Computed values

DD-PBE0 on HSE06 geometries predicts that the B-Au pair (B_{Si}–Au_{Si}) in silicon (charge +1, spin 1/2, about C3v symmetry, nucleus: Si with 3 Si at 2.35 to 2.37 Å and 1 Au at 2.51 Å, 4.09 Å from the atom with the most spin, mean of 3 alike) (remark: sensitive to the k-mesh) has a net spin on the atom (in its Voronoi cell) of 0.039 electrons.
PBEsol on HSE06 geometries gives the P-F pair (P_{Si}–F_{C}) in 4H-silicon carbide (4H polytype, charge +1, spin 1/2, on the hexagonal site of Si and the quasi-cubic site of C, about C1 symmetry, nucleus: F with 2 Si at 1.77 Å, part of the defect, 2.58 Å from the atom with the most spin) a net spin on the atom (in its Voronoi cell) of 0.060 electrons.
HSE06 predicts that C at the O position in monoclinic hafnium oxide (P2_1/c) (charge +1, spin 1/2, on the O site with 3 Hf at a mean 2.08 Å, about C1 symmetry, nucleus: Hf with 6 O at 2.07 to 2.25 Å and 1 C at 2.20 Å, 2.2 Å from the atom with the most spin) has a net spin on the atom (in its Voronoi cell) of 0.017 electrons and a net d spin on the atom (in its PAW sphere) of 0.010 electrons.